- Cu3NiCo2 (space group P3m1), (11-20) slab, 6.2 Å thin film: hybrid DFT (HSE06) vacuum work function 4.25 eV
- AlInTe3 (space group R3m), 2D slab, thickness of 2 layers: rVV10 (remark: doubtful) vacuum work function 5.29 eV
- Ni2RuW (space group I-4m2), (100) slab, 5.5 Å thin film: DFT (r2SCAN) vacuum work function 4.67 eV
- TlAgO2 (space group R-3m), (10-10) slab, 9.9 Å thin film: DFT (r2SCAN) vacuum work function 5.91 eV
- Sn5Sr (space group Immm), (010) slab, 13.9 Å thin film: DFT (r2SCAN) (remark: doubtful: the k-mesh, or the interpolation on it, may be too coarse) vacuum work function 3.91 eV
- Ba2Si (space group Pnma), (010) slab, 5.3 Å thin film: hybrid DFT (HSE06) vacuum work function 1.95 eV
- InCu5Au6, (001)-cut slab, around 13 Å thick, {110} surface in the parent cubic setting, substitutional Ag on the outermost Au sites: DFT (r2SCAN) vacuum work function 4.68 eV
- Cu2Y3 (space group Cmmm), (100) slab, 6.6 Å thin film: DFT-PBEsol vacuum work function 3.20 eV
- TiPdSi (space group Pnma), (110) surface, 6.4 Å film: r2SCAN+D3(BJ) vacuum work function 4.06 eV
- Co3Ti, (0001)-cut slab, ~8 Å thick, outermost Ti replaced by Pt: BEEF-vdW (remark: doubtful) vacuum work function 5.18 eV
- GaNb4Ge (space group P4/mcc), (101) slab, 4.0 Å thin film: optB88-vdW vacuum work function 4.52 eV
- Sn4Pd2Ir, (10-11)-cut slab, thickness: approx. 11 Å, indexing: ordered cell, substitution: Pb for outermost Sn: hybrid DFT (HSE06) vacuum work function 3.97 eV
- NbSiC2 (space group Pmn21), (100) surface, 7.9 Å film: MVS vacuum work function 4.14 eV
- La3RhAg2In3 (space group P-62m), (10-10) surface, 13.0 Å film: DFT-PBEsol vacuum work function 2.85 eV
- Ta5Ru (space group C2/m), (100) surface, 14.5 Å film: DFT (r2SCAN) vacuum work function 4.01 eV
- Ti5Sb3 (space group I4/mcm), (101) slab, 7.2 Å thin film: hybrid DFT (HSE06) vacuum work function 3.98 eV
- Nb7Ta2 (space group C2/m), (010) slab, 4.6 Å thin film: DFT-PBEsol vacuum work function 4.55 eV
- SnBa4P (space group P4/mmm), (101) slab, 4.6 Å thin film: DFT (r2SCAN) vacuum work function 1.95 eV
- Y2CaTe3 (space group Immm), (010) slab, 6.1 Å thin film: DFT (r2SCAN) vacuum work function 3.01 eV
- ZrAg4 (space group I4/m), (110) surface, 13.9 Å film: DFT (r2SCAN) vacuum work function 4.40 eV
- MoNb3CN2 (space group Immm), (100) slab, 4.4 Å thin film: DFT (r2SCAN) vacuum work function 3.29 eV
- Ge3O4, (010)-cut slab, ~12 Å thick, outermost O replaced by Se: optPBE-vdW (remark: doubtful) vacuum work function 4.92 eV
- ordered MnAs0.5Sb0.5 (space group P-6m2), (11-20) slab, 7.5 Å thin film: v2-sregTM vacuum work function 4.59 eV
- IrTa (space group I41/amd), (001) slab, 10.4 Å thin film: DFT-PBEsol vacuum work function 4.47 eV
- Nb8W2Mo (space group C2/m), (100) surface, 11.5 Å film: DFT-PBEsol vacuum work function 3.84 eV
- Sc2MnGe2 (space group P4/mbm), (100) surface, 13.0 Å film: HISS (remark: not the ground state) vacuum work function 3.25 eV
- Bi2Sb2Te3 (space group R-3m), (11-20) slab, 6.6 Å thin film: DFT-PBEsol vacuum work function 4.40 eV
- Cu2AuMg (space group I4/mmm), (100) slab, 7.7 Å thin film: DFT-PBEsol vacuum work function 4.16 eV
- TaZr2Se6 (space group C2/m), 2D slab, 1-layer-thick film: rVV10 vacuum work function 5.11 eV
- TaB2 (space group I41/amd), (100) slab, 9.5 Å thin film: hybrid DFT (HSE06) vacuum work function 5.09 eV [lab value: TaB2 (P6/mmm): work function 4.09 eV (298 K)]
- Ti3Pt3Ge2Si (space group Imm2), (100) surface, 6.2 Å film: WC vacuum work function 3.98 eV
- GaMn4C2As (space group P-6m2), (11-20) slab, 5.8 Å thin film: DFT (r2SCAN) (remark: doubtful) vacuum work function 4.49 eV